Computed values

Calculations on InBPAs in P2221 with PET-OMat-S (machine-learned potential) yield an energy relative to the Pm order of -4.024 meV/atom.
Calculations on monoclinic Al3GaN4 in Cm (ordered, space group Cm, 46% unlike pairs) with SCAN (remark: doubtful: it includes the strain energy of another functional's geometry) yield an energy relative to the Pm order of -0.642 meV/atom.
Calculations on orthorhombic ZnMgO2 in Pmm2 (ordered Pmm2 structure) with revPBE+D3(BJ) (remark: doubtful: it includes the strain energy of another functional's geometry) yield an energy relative to the Pm order of 4.355 meV/atom.
With SevenNet-0 (machine-learned potential), we obtain for monoclinic MoSeTe in C2/m (remark: doubtful: it includes the strain energy of another functional's geometry) an energy relative to the Pm order of 19.44 meV/atom.
Calculations on monoclinic Mg4SSe3 in Cc with DFT-PBE (remark: doubtful: it includes the strain energy of another functional's geometry) yield an energy relative to the Pm order of 0.558 meV/atom.
Calculations on monoclinic NbZr2CN2 in Cm (ordered, space group Cm, 67% unlike pairs) with DFT (r2SCAN) yield an energy relative to the Pm order of 0.139 meV/atom.
Calculations on monoclinic Sn4SSe3 in Cc with rVV10 (remark: doubtful: the k-mesh, or the interpolation on it, may be too coarse) yield an energy relative to the Pm order of -0.386 meV/atom.
Calculations on monoclinic SnGe3C4 in C2/m with DFT (LDA) (remark: doubtful: it includes the strain energy of another functional's geometry) yield an energy relative to the Pm order of -9.760 meV/atom.
Calculations on orthorhombic Zn2CdMgO4 in Ima2 with PBEsol+U (remark: doubtful: it includes the strain energy of another functional's geometry) yield an energy relative to the Pm order of -0.358 meV/atom.
With rigid-ion Morse (force field), we obtain for monoclinic Zn3MgO4 in Cm (ordered, space group Cm, 46% unlike pairs) an energy relative to the Pm order of -0.021 meV/atom.
With DFT-PBEsol, we obtain for orthorhombic Ga2InAlP3As in Ima2 an energy relative to the Pm order of -5.722 meV/atom.
With DFT-PBE, we obtain for GaAlN2 in Pmn21 (remark: doubtful: it includes the strain energy of another functional's geometry) an energy relative to the Pm order of 3.664 meV/atom.
Calculations on monoclinic AlGaNAs in Cm (ordered, space group Cm, 58% unlike pairs) with TPSS (remark: doubtful: it includes the strain energy of another functional's geometry) yield an energy relative to the Pm order of -0.933 meV/atom.
With WC, we obtain for monoclinic Ti3HfSi4 in P21/m (ordered, space group P21/m, 30% unlike pairs) (remark: doubtful: it includes the strain energy of another functional's geometry) an energy relative to the Pm order of 2.920 meV/atom.